Within DFT-HSE06, F substituting for O (site 1 of 3) in Ca2AlTaO6 (P21/c) (1 in 24) is found to have an energy of substitution of 1.41 eV.

Ag substituting for Au (site 4 of 5) in MgAu14Cu (P4/mmm) (1 in 28) was studied in r²SCAN+SOC, where its density of electronic states g(E) within roughly 0.4 eV on either side of the Fermi level equals 0.292 states/eV per atom.

Within DFT-PBEsol, a neutral interstitial oxygen atom in tetragonal Nb4NiP (P4/mcc) (24-atom cell, μ_i = μ_i(pure element)) is found to have a defect formation energy of -2.14 eV.

The (0001) surface plane of rhombohedral Fe4Co3 (R-3m) (11.3 Å slab) was studied in DFT-HSE06, where its magnetization M equals 2.54 Bohr magnetons per atom.

Zr3Ni4SiGe3 (Imm2) was studied in DFT-r2SCAN, where its crystallographic density D_x equals 7.703 g/cm³, its mean nearest-neighbour (NN) spacing equals 2.472 angstrom, its unit cell dimension a equals 3.907 angstrom, its b equals 12.88 angstrom, its unit-cell parameter c equals 6.462 angstrom and its average distance d_avg from Ge to the 6 nearest atoms equals 2.477 angstrom.

Within PET-OMat-S (machine-learned potential), orthorhombic ZrTi3Fe2As3 (Amm2) is found to have an atomic volume of 15.3 Å^3/atom.

A nanosheet of rhombohedral chromium disulfide (R3m) (3 monolayers) was studied in rVV10, where its hole effective mass (harmonic mean over directions) equals 1.728 m_0.

Within DFT-r2SCAN, aluminum on the tin site (next to 2 S and 4 Se) in monoclinic Pb5Sn3SSe7 (Pm) (on 1 of 6 sublattice sites) (remark: doubtful: the result may have an error that comes from the set-up or the analysis) is found to have an average distance from the dopant site to its 6 nearest neighbors of 2.798 angstrom.

Within DFT-HSE06, a neutral interstitial hydrogen atom in triclinic CaCu11Si (P-1) (calculated in a cell of 26 atoms) is found to have a density of electronic states g(E) within roughly 0.4 eV on either side of the Fermi level of 0.232 states/eV per atom.

rhombohedral SrCa8Pd6 (R-3) was studied in PET-OMat-S (machine-learned potential), where its atomic volume equals 27.3 Å^3/atom.

A neutral vacancy on the hafnium sublattice (6-fold site) in hexagonal Hf3SnN2 (P63/mmc) (calculated in a cell of 36 atoms) was studied in r²SCAN+SOC, where its density of electronic states g(E) within roughly 0.4 eV on either side of the Fermi level equals 0.289 states/eV per atom.

Within PBEsol+SOC, a neutral vacancy on the tantalum sublattice in orthorhombic potassium tantalate (Cmmm) (calculated in a cell of 40 atoms) is found to have a total magnetization of the cell of 1.001 μB, a largest single-site spin moment (m_max) of 0.337 μB and a magnitude of the largest atomic orbital magnetic moment of 0.000 μB.

The (100) surface plane of tetragonal YZrGe (I4/mmm) (8.2 Å slab) was studied in DFT-r2SCAN, where its work function φ equals 3.34 eV.

A neutral Ge-on-Ni antisite in NiIn2GeO6 (R3) (40-atom cell) was studied in DFT-HSE06, where its calculated largest spacing between adjacent energy levels near the Fermi level equals 1.841 eV, its calculated energy gap between occupied and unoccupied states equals 1.841 eV, its total magnetization of the cell equals 6 μB and its largest single-site spin moment (m_max) equals 1.744 μB.

A neutral vacancy on the copper sublattice in monoclinic Ba2UCu2S5 (C2/m) (30-atom cell, μ_i = μ_i(pure element)) was studied in DFT-PBEsol, where its defect formation energy equals 0.13 eV.

A (100) film of YCo2BGe (about 7 Å thick (on the ordered crystal's own axes)) was studied in DFT-HSE06, where its density of electronic states g(E) within roughly 0.2 eV on either side of the Fermi level equals 0.311 states/eV per atom.

Within DFT-HSE06, orthorhombic Sc2Nb3Ge3 (Amm2) is found to have a density of electronic states g(E) within roughly 0.4 eV on either side of the Fermi level of 0.390 states/eV per atom.

Within DFT (LDA), rhombohedral KAlC2O6 (R-3) (remark: doubtful: it includes the strain energy of another functional's geometry) is found to have an enthalpy of formation of -2.21 eV per atom.

Rubidium on the strontium site in melilite-type strontium magnesium disilicate (on 1 of 8 sublattice sites) was studied in DFT-r2SCAN, where its energy of substitution equals 5.83 eV.

Within MACE-MPA-0 (machine-learned potential), La3Pt4Ge2 (C2/m) is found to have an enthalpy of formation of -1.09 eV per atom.

Within vdW-DF-cx, a neutral V-on-Ti antisite (site 2 of 4) in ZrTi4VN6 (P1) (36-atom cell, from the pure elements) (remark: doubtful: it includes the strain energy of another functional's geometry) is found to have a defect formation energy of 1.63 eV.

The (010) surface plane of orthorhombic chromium diarsenide (Cmc21) (22.7 Å slab) was studied in BLYP+U, where its work function φ equals 4.88 eV.

rhombohedral MgScPd4Ga2 (R-3m) was studied in DFT-HSE06, where its density of electronic states g(E) within roughly 0.2 eV on either side of the Fermi level equals 0.319 states/eV per atom.

Within DFT-r2SCAN, germanium on the tantalum site (next to 3 N and 3 O) in monoclinic TaNO (C2/m) (on 1 of 12 sublattice sites) is found to have an energy of substitution of 6.35 eV.